DFT results

## Mg2RhIn2 in Ibam, no. 72
r²SCAN results
minimum magnesium–rhodium bond distance d_min: 2.69 angstrom
minimum rhodium–indium bond distance d_min: 2.70 angstrom

## LaBiSnO6 in P-31c, no. 163
r²SCAN results
minimum tin–oxygen bond distance d_min: 2.07 angstrom
minimum bismuth–oxygen bond distance d_min: 2.11 angstrom
minimum lanthanum–oxygen bond distance d_min: 2.47 angstrom

## Gd2W4O15 in P-1, no. 2
r²SCAN results
minimum tungsten–oxygen bond distance d_min: 1.72 angstrom
minimum gadolinium–oxygen bond distance d_min: 2.27 angstrom

## CaBeSiO4 in Cm, no. 8
r²SCAN results
minimum beryllium–oxygen bond distance d_min: 1.59 angstrom
minimum silicon–oxygen bond distance d_min: 1.62 angstrom
minimum calcium–oxygen bond distance d_min: 2.25 angstrom

## Y2RuPt in P4/mmm
r²SCAN results
minimum yttrium–ruthenium bond distance d_min: 2.95 angstrom
minimum yttrium–platinum bond distance d_min: 3.00 angstrom

## Y5In3S in P63/mcm
r²SCAN results
minimum yttrium–sulfur bond distance d_min: 2.77 angstrom
minimum yttrium–indium bond distance d_min: 3.22 angstrom

## Sr3Zn3Ga2 in Cmcm, no. 63
r²SCAN results
minimum zinc–gallium bond distance d_min: 2.57 angstrom
minimum strontium–zinc bond distance d_min: 3.19 angstrom

## C16H13N3O6S in P-1, no. 2
r²SCAN+rVV10 results
minimum oxygen–sulfur bond distance d_min: 1.44 angstrom

## RbK5Br6 in C2/m, no. 12
r²SCAN+rVV10 results
minimum potassium–bromine bond distance d_min: 3.23 angstrom
minimum rubidium–bromine bond distance d_min: 3.36 angstrom

## Y(HF)(BF4)2F in P21/m, no. 11
r²SCAN results
minimum hydrogen–fluorine bond distance d_min: 0.96 angstrom
minimum boron–fluorine bond distance d_min: 1.35 angstrom
minimum yttrium–fluorine bond distance d_min: 2.15 angstrom

## Zn3Ga3Sn in P63/mmc, no. 194
r²SCAN results
minimum zinc–gallium bond distance d_min: 2.59 angstrom
minimum zinc–tin bond distance d_min: 2.88 angstrom

## Cs3RbMn2Br8 in P-3m1, no. 164
r²SCAN+U+rVV10 results
minimum manganese–bromine bond distance d_min: 2.44 angstrom
minimum rubidium–bromine bond distance d_min: 3.18 angstrom
minimum cesium–bromine bond distance d_min: 3.42 angstrom

## CsTlB2I8 in R-3, no. 148
r²SCAN+rVV10 results
minimum boron–iodine bond distance d_min: 2.24 angstrom
minimum thallium–iodine bond distance d_min: 3.49 angstrom
minimum cesium–iodine bond distance d_min: 3.92 angstrom

## Ba8IrPt3 in R-3m, no. 166
r²SCAN+rVV10 results
minimum barium–iridium bond distance d_min: 3.04 angstrom
minimum barium–platinum bond distance d_min: 3.09 angstrom

## Y2Pd9Sn in P4/mmm, no. 123
r²SCAN results
smallest palladium–palladium separation d_min: 2.80 angstrom
minimum palladium–tin bond distance d_min: 2.80 angstrom
minimum yttrium–palladium bond distance d_min: 2.89 angstrom

## C26H30N4O9 in C2, no. 5
r²SCAN+rVV10 results
minimum hydrogen–oxygen bond distance d_min: 0.97 angstrom
minimum carbon–hydrogen bond distance d_min: 1.08 angstrom
minimum carbon–oxygen bond distance d_min: 1.23 angstrom
minimum oxygen–nitrogen bond distance d_min: 1.23 angstrom
minimum carbon–nitrogen bond distance d_min: 1.35 angstrom
smallest carbon–carbon separation d_min: 1.38 angstrom

## K3Hg4F12 in Im-3, no. 204
r²SCAN results
minimum mercury–fluorine bond distance d_min: 2.25 angstrom
minimum potassium–fluorine bond distance d_min: 2.71 angstrom

## Pd2AuZn9 in P4/mmm, no. 123
r²SCAN results
minimum palladium–zinc bond distance d_min: 2.67 angstrom
smallest zinc–zinc separation d_min: 2.67 angstrom
minimum gold–zinc bond distance d_min: 2.74 angstrom

## CaRh6GeAs3 in P-6m2, no. 187
r²SCAN results
minimum rhodium–arsenic bond distance d_min: 2.43 angstrom
minimum rhodium–germanium bond distance d_min: 2.51 angstrom
minimum calcium–arsenic bond distance d_min: 3.02 angstrom

## K2MnVBr6 in P21/c, no. 14
r²SCAN+U+rVV10 results
minimum vanadium–bromine bond distance d_min: 2.66 angstrom
minimum manganese–bromine bond distance d_min: 2.68 angstrom
minimum potassium–bromine bond distance d_min: 3.23 angstrom

## Cs2PdSb2 in Cmcm, no. 63
r²SCAN+rVV10 results
minimum palladium–antimony bond distance d_min: 2.67 angstrom
minimum cesium–palladium bond distance d_min: 3.44 angstrom
minimum cesium–antimony bond distance d_min: 3.84 angstrom

## Ca2CuAu2 in Immm, no. 71
r²SCAN results
minimum copper–gold bond distance d_min: 2.63 angstrom
minimum calcium–gold bond distance d_min: 3.04 angstrom

## Ho in Fm-3m, no. 225
r²SCAN results
smallest holmium–holmium separation d_min: 3.52 angstrom

## Pd5Pt2Ga3 in C2/m, no. 12
r²SCAN results
minimum palladium–gallium bond distance d_min: 2.54 angstrom
minimum platinum–gallium bond distance d_min: 2.55 angstrom